La_Ti substitution in the TiN(001)/amorphous HfO₂/TiN(001) sandwich containing 5.2 extra O per nm², interface 1, 1.2 Å from the electrode's outermost plane, site bonded to 5 N and 1 O, 8.6×10¹³ /cm²
functional: PBEsol
remark: one site in one model
Bader charge of the La atom: 1.97 e